Task: estimate the HSE result for SrAuCuSi2 (I-4m2) (-0.8% uniaxial strain along [001]).
Answer: N(E) within ~0.2 eV of EF 0.266 states/eV per atom, ΔE vs. the undeformed cell 0.377 meV/atom and uniaxial stress σ (positive in tension) -0.972 GPa

Task: estimate the GGA-PBEsol result for rhombohedral Ba2GaAl (No. 160) (remark: doubtful).
Answer: N(E) within ~0.2 eV of EF 0.701 states/eV per atom and mean Fermi velocity ⟨vF⟩ 2.384 10⁵ m/s

Q: What does SCAN+rVV10 give for hexagonal Au5Ag (No. 189) ([0001]–[11-20] shear strain: +2.25%)?
A: The N(E) within ~0.2 eV of EF is 0.278 states/eV per atom, the ΔE vs. the undeformed cell is 0.611 meV/atom and the σ_shear is 0.482 GPa.

Q: What does MS0 give for tetragonal Sc2AgSi2 (No. 127)?
A: The N(E) within ~0.2 eV of EF is 0.435 states/eV per atom.

Q: What does r²SCAN give for orthorhombic TaIr (No. 63)?
A: The N(E) within ~0.2 eV of EF is 0.532 states/eV per atom, the mean Fermi velocity ⟨vF⟩ is 3.981 10⁵ m/s, the directionally averaged bare plasma frequency is 4.072 eV, the orientation-averaged ρλ product is 14.29 10⁻¹⁶ Ω m² and the total energy with respect to the P4/mmm structure is -3.30 meV/atom.

Q: What does DFT-LDA give for orthorhombic TiMoGe2Si2 (No. 38) (uniaxially strained by +1% along [001])?
A: The N(E) within ~0.2 eV of EF is 0.434 states/eV per atom, the ΔE vs. the undeformed cell is 1.356 meV/atom and the uniaxial stress σ (positive in tension) is 3.123 GPa.

Task: estimate the AM05 result for rhombohedral Zr3N2 (No. 160).
Answer: N(E) within ~0.2 eV of EF 0.743 states/eV per atom

Q: What does GGA-PBEsol give for hexagonal Sc6PtAl2 (No. 189)?
A: The N(E) within ~0.2 eV of EF is 1.462 states/eV per atom, the arithmetic mean of the Voigt and Reuss shear moduli is 38.08 GPa, the VRH Young's modulus is 97.81 GPa, the second-order elastic constant C11 is 131.4 GPa, the second-order elastic constant C12 is 51.11 GPa and the second-order elastic constant C13 is 56.78 GPa.

Q: What does vdW-DF-cx give for orthorhombic IrAg5 (No. 65)?
A: The N(E) within ~0.2 eV of EF is 0.485 states/eV per atom.

Task: estimate the DFT-LDA result for tetragonal Zr2PdGa (No. 123).
Answer: N(E) within ~0.2 eV of EF 0.647 states/eV per atom

Task: estimate the r2SCAN+rVV10 result for orthorhombic TaIrPtNi (No. 47).
Answer: N(E) within ~0.2 eV of EF 0.250 states/eV per atom and mean Fermi velocity ⟨vF⟩ 4.042 10⁵ m/s

Task: estimate the GGA-PBEsol result for monoclinic Ba3CoO6 (No. 12).
Answer: N(E) within ~0.2 eV of EF 0.614 states/eV per atom and spin polarization near the Fermi level -98.13 %

Q: What does BEEF-vdW give for Ti3Se2 (I4/mmm)?
A: The N(E) within ~0.2 eV of EF is 0.492 states/eV per atom, the arithmetic mean of the Voigt and Reuss shear moduli is 32.34 GPa, the VRH Young's modulus is 78.15 GPa, the second-order elastic constant C11 is 175.5 GPa, the second-order elastic constant C12 is 73.38 GPa and the second-order elastic constant C13 is 8.00 GPa.

Task: estimate the HSE06+D3(BJ) result for monoclinic elemental phosphorus (No. 10) (uniaxially strained by +0.5% along [010]).
Answer: N(E) within ~0.2 eV of EF 0.004 states/eV per atom, ΔE vs. the undeformed cell 0.247 meV/atom and uniaxial stress σ (positive in tension) 0.874 GPa

Q: What does r²SCAN give for cubic PdCu4Sb (No. 216) ([001]–[110] shear strain: +1.12%)?
A: The N(E) within ~0.2 eV of EF is 0.384 states/eV per atom, the ΔE vs. the undeformed cell is 0.232 meV/atom and the σ_shear is 0.497 GPa.

Q: What does HSEsol give for tetragonal NiAu2Zn (No. 119)?
A: The N(E) within ~0.2 eV of EF is 0.240 states/eV per atom and the mean Fermi velocity ⟨vF⟩ is 10.81 10⁵ m/s.